DFT results

Within GGA-PBEsol, Tl2AsF5 (I4mm, #107) is found to have an E_form of -1.88 eV atom⁻¹.
Within r²SCAN+D3(BJ)-ATM+SOC, BaScAgS2Se (Cmcm) is found to have an E_form of -1.76 eV atom⁻¹.
MgSnO3 (magnesium metastannate) (R-3c, #167) was studied in DFT-LDA (remark: doubtful: it includes the strain energy of another functional's geometry), where its E_form equals -2.40 eV atom⁻¹.
PbLaSOCl (Pm, #6) was studied in SevenNet-0+D3(BJ) (machine-learned potential), where its E_form equals -2.02 eV atom⁻¹.
NiZrSi2 (P4/nmm, #129) was studied in PET-OMat-S (machine-learned potential), where its E_form equals -0.67 eV atom⁻¹.
SrB2C2 (P4/mbm, #127) was studied in DFT-LDA (remark: doubtful: it includes the strain energy of another functional's geometry), where its E_form equals -0.29 eV atom⁻¹.
Ti3C2N (P-3m1, #164) was studied in r²SCAN, where its E_form equals -1.38 eV atom⁻¹.
AlZr6Mg (P4/mmm, #123) was studied in GGA-PBEsol, where its E_form equals -0.16 eV atom⁻¹.